formula	symmetry	system	method	remark	result
GaN	-	Li–H defect pair (Li_Ga–H_i), lowest-energy configuration for each charge state	DD-r2SCAN	not checked against measurements	(+1/0) CTL above the VBM 0.36 eV; pressure derivative of the (+1/0) level position above the valence-band maximum -9 meV/GPa; d(EC − ET)/dp, +1/0 level 47 meV/GPa
β-Ga2O3 (010) surface without adsorbates	-	Cl atom (bonded to Hf, and to 2 Ga of the surface) of intact adsorbed HfCl4, at a coverage of 0.73/nm²	r2SCAN ΔSCF on r2SCAN+rVV10 geometries	not checked against measurements; the surface is metastable, as it has a lower form; at best metastable, as a reacted form is lower; a bond of the surface opens	Cl 2p3/2 binding energy shift relative to Cl bonded to Hf in gas-phase HfCl4 -0.39 eV; initial-state component of the Cl 2p3/2 binding energy shift with respect to Cl bound to Hf in gaseous HfCl4 1.09 eV; final-state term of ΔBE(Cl 2p3/2) vs. gas-phase HfCl4 (reference Cl bonded to Hf) -1.48 eV
CdMg3Te4	P-43m	Er incorporated on the Cd sublattice, ordered alloy	DD-RSH-CAM	a charge may not be stable; this method missed its lab check on levels	zero-phonon line (ZPL) for hole capture at q = 0 3.15 eV; Franck–Condon shift for hole capture at charge 0 0.78 eV; mean energy of the phonons coupled to hole capture by a centre of charge 0 19 meV; lower bound on the electron–phonon coupling strength (Huang–Rhys S) for hole capture at defect charge 0 41.8; classical NMP hole-capture barrier (initial charge state 0) 1.79 eV; photoluminescence peak energy for radiative recombination of a valence-band hole with the defect in charge state 0 2.37 eV
rutile O2Sn	-	Ir incorporated on the Sn sublattice, charge +1, spin 1, about D2h symmetry, nucleus: O with 1 Ir at 1.94 Å and 2 Sn at 2.15 Å, 1.94 Å from the atom with the most spin, mean of 2 alike	HSE06	-	spin-up minus spin-down p occupation in the atom's PAW sphere 0.112 electrons
amorphous oxide of Ga and Zn in the atomic ratio 5:1	-	Ga atom (neighbours O at 1.86, 1.87 and 1.93 Å; H at 1.53 Å; nearest metal Ga at 2.81 Å; 1.53 Å from the defect) at interstitial H (charge -1; as H on metal; nearest metals Ga at 1.5 Å, Zn at 2.2 Å, Ga at 2.7 Å, Ga at 3.0 Å and Ga at 3.3 Å)	r2SCAN	not checked against measurements; a learned potential made the glass; usually not the lowest form at this charge; includes a lasting rearrangement of the glass; without the cell's charged background, about 0.2 eV higher per unit of positive charge; with the core hole its sign may differ	Ga 1s binding energy shift in the initial-state approximation, relative to the Ga mean in the pristine film 0.09 eV; Ga 1s binding energy shift without final-state effects, relative to the same atom in the absence of the defect -0.13 eV
one Mo atom on a substrate-free 1T-SnS2 single layer with an isolated S vacancy in the upper atomic plane of S	-	-	r2SCAN+rVV10	not checked against measurements	trans-sheet penetration energy barrier measured from the deepest adsorption or binding site 2.24 eV
a shorted capacitor of polar (Pca21) HfO2 (111) between Ru(0001) electrodes	-	6 cation planes thick, hcp Ru strained to fit the film, abrupt single-domain model, polarization counted from cubic fluorite, with 1/2 O removed for each outermost cation at its top interface, polarized toward the top interface	RPBE on r2SCAN+rVV10 geometries	not checked against measurements	out-of-plane electric field Ez inside the film (negative if antiparallel to P) -1.0 MV/cm
one Rh-for-Si substitution 5.1 Å deep in PtSi(011) with Si termination	-	axes chosen so that b < a < c	rev-vdW-DF2	this method missed its lab check on pure metals	substitutional energy of Rh at the Si site (μ_Rh and μ_Si from the pure solids) 1.63 eV
reaction Ru(acac)3* → Ru(CH3C(O)CC(CH3)O)(acac)2* + H* on Al-terminated RuAl(100) precovered with 4.3 C2H5 per nm²	-	1.61 nm² cell, acac: acetylacetonate	harmonic transition-state theory on optB88-vdW//rev-vdW-DF2	the same calculation in rev-vdW-DF2 missed its lab check on clean surfaces' barriers; may be too fast, as any rise to the separated fragments isn't counted	log10 k_fwd (s⁻¹) at 200 °C -10.2; log10 k_fwd (s⁻¹) at 300 °C -6.0; log10 k_fwd (s⁻¹) at 400 °C -3.1; base-10 logarithm of the reaction probability per incident gas molecule at 300 °C, if not blocked by the layer -18.9
freestanding (0001)-oriented film of wurtzite ZnO (P63mc, 7 cation layers thick)	-	2×2 cell, with 2 × (OH⁻ added on the positive face and H⁺ added on the negative face), doped with 1 Ga for Zn and 1 N for O per 36 Å² cell, dopants in the outermost cation layer at the polarization's positive face	r2SCAN+rVV10	not checked against measurements	solution energy (taking up β-Ga2O3 and NH3 and giving off wurtzite ZnO and H2O) 1.199 eV per Ga
gaseous YCl3(thf)	-	name: trichloro(tetrahydrofuran)yttrium	ωB97M-V//ωB97X-D3(BJ)	-	ΔE for cation relaxation from the neutral equilibrium structure -1.04 eV
bare, unpassivated (100) TiN	-	Br atom (bonded to Ti, and to Ti of the surface; one of 4 alike) of intact adsorbed TiBr4, at a coverage of 0.86/nm²	PBEsol ΔSCF on r2SCAN+rVV10 geometries	its lab check passed, but had no case like this	Br 3d5/2 binding energy (referenced to the Fermi level, calibrated to one measured line) 69.42 eV